adsorbate-free Si(001)-(2×1) strained biaxially by +1.5% in the surface plane, neutral Te atom on Si's site, cell cross-section 2.44 nm² parallel to the surface / RPBE//r2SCAN+rVV10 (remark: r2SCAN+rVV10 missed its lab check; may include the trapping of the dopant's carrier) / E_seg(9→2), negative = favourable -1.15 eV / segregation energy from the ninth to the sixth atomic layer, negative if favourable -0.35 eV
adsorbate-free Si(001)-(2×1) strained biaxially by +3.0% in the surface plane, neutral Bi atom on Si's site, cell cross-section 2.51 nm² parallel to the surface / HSE06-D3(BJ)//r2SCAN+rVV10 (remark: r2SCAN+rVV10 missed its lab check; a bare dimer is flat rather than buckled in some state; its electronic state is in doubt; on this stretched face a flat dimer may be lower; the reference has a trapped carrier, so it depends on that one's depth) / E_seg(9→2), negative = favourable -0.54 eV / layer-9-to-layer-3 segregation energy, inter-row position, negative values favour segregation -0.45 eV / energy of the atom in the fourth layer between the dimer rows relative to the ninth layer -0.41 eV / segregation energy from the ninth to the sixth atomic layer, negative if favourable -0.15 eV
clean Si(001)-2×1 terminated by a monolayer of As, neutral N atom on Si's site, cell cross-section 2.36 nm² parallel to the surface / rev-vdW-DF2//r2SCAN+rVV10 (remark: r2SCAN+rVV10 missed its lab check; includes a rearrangement of the surface) / E_seg(9→2), negative = favourable 0.10 eV / segregation energy to the 3rd atomic layer from the 9th, under a dimer row (negative = energetically favored) -0.72 eV / energy of the atom in the fourth layer between the dimer rows relative to the ninth layer 0.21 eV / energy change on moving the atom from the ninth to the fourth layer, beneath a dimer row -0.43 eV / segregation energy from the ninth to the sixth atomic layer, negative if favourable 0.02 eV